First-principles data

r²SCAN predicts that the francium yttrium oxide FrYO2 [P63/mmc, #194] has a calculated energy band gap of 3.2 eV.
HSE predicts that the copper titanium sulfide Cu4TiS4 [I-42m, #121] has an a of 5.475 Å, a cell length c of 10.64 Å, a crystal density of 4.482 g cm⁻³, a mean distance to the closest neighbouring atom of 2.307 Å and an average distance from S to its 5 nearest neighbors of 2.336 Å.